Mg₄ZrSnSi₂N₈ (P1) / PBEsol / cell volume per atom 12 A^3/atom
RbLi₂MnO₃ (Pmmn) / PBE+U / cell volume per atom 18 A^3/atom
Mg₂TiGeO₆ (R3), under 20 GPa / rigid-ion Morse (force field) / cell volume per atom 9 A^3/atom
GaInN₂ (Cm) / PBE / cell volume per atom 14 A^3/atom